We ran a collision-limit estimate on ωB97M-V//PBE0-D3(BJ) on the gas-phase reaction Ag(dmae) → Ag + dmae (dmae: 2-dimethylaminoethoxo) (remark: not checked against measurements) and found that its log10 k∞ (s⁻¹), upper bound, 200 °C is -7.8, its log10 k∞ (s⁻¹), upper bound, 300 °C is -3.5 and its log10 k∞ (s⁻¹), upper bound, 400 °C is -0.4. When the gas-phase reaction SiCp(NMe2)3 → Si(NMe2)3 + Cp is calculated with a collision-limit estimate on ωB97M-V//PBE0-D3(BJ) (remark: not checked against measurements), the log10 k∞ (s⁻¹), upper bound, 200 °C is -14.8, the log10 k∞ (s⁻¹), upper bound, 300 °C is -8.5 and the log10 k∞ (s⁻¹), upper bound, 400 °C is -4.1. When the gas-phase reaction Bi(NEtMe)3 → Bi(NEtMe)2 + NEtMe is calculated with a collision-limit estimate on r2SCAN-D4//PBE0-D3(BJ) (remark: not checked against measurements), the log10 k∞ (s⁻¹), upper bound, 200 °C is 2.2, the log10 k∞ (s⁻¹), upper bound, 300 °C is 5.4 and the log10 k∞ (s⁻¹), upper bound, 400 °C is 7.6. We ran a collision-limit estimate on CCSD(T)//PBE0-D3(BJ) on the gas-phase reaction InI2 → InI + I (remark: not checked against measurements) and found that its log10 k∞ (s⁻¹), upper bound, 200 °C is 5.5, its log10 k∞ (s⁻¹), upper bound, 300 °C is 7.2 and its log10 k∞ (s⁻¹), upper bound, 400 °C is 8.3. We ran a collision-limit estimate on PBE0-D3(BJ) on the gas-phase reaction BBr3(NHMe2) → BBr3 + HNMe2 (remark: not checked against measurements) and found that its log10 k∞ (s⁻¹), upper bound, 200 °C is 3.2, its log10 k∞ (s⁻¹), upper bound, 300 °C is 5.9 and its log10 k∞ (s⁻¹), upper bound, 400 °C is 7.8. When the gas-phase reaction Ge(SiCl3)Cl3 → GeCl3 + SiCl3 is calculated with a collision-limit estimate on r2SCAN-D4//PBE0-D3(BJ) (remark: not checked against measurements), the log10 k∞ (s⁻¹), upper bound, 200 °C is -8.6, the log10 k∞ (s⁻¹), upper bound, 300 °C is -3.6 and the log10 k∞ (s⁻¹), upper bound, 400 °C is -0.1. We ran a collision-limit estimate on ωB97M-V//PBE0-D3(BJ) on the gas-phase reaction GaCl2Br → GaClBr + Cl (remark: not checked against measurements) and found that its log10 k∞ (s⁻¹), upper bound, 200 °C is -26.5, its log10 k∞ (s⁻¹), upper bound, 300 °C is -18.9 and its log10 k∞ (s⁻¹), upper bound, 400 °C is -13.6. We ran a collision-limit estimate on ωB97M-V//PBE0-D3(BJ) on the gas-phase reaction Rh(C5Me5)(chd) → Rh(C5Me5) + chd (chd: 1,3-cyclohexadiene) (remark: not checked against measurements; unsure, as CCSD(T) disagrees) and found that its log10 k∞ (s⁻¹), upper bound, 200 °C is -15.4, its log10 k∞ (s⁻¹), upper bound, 300 °C is -9.1 and its log10 k∞ (s⁻¹), upper bound, 400 °C is -4.7.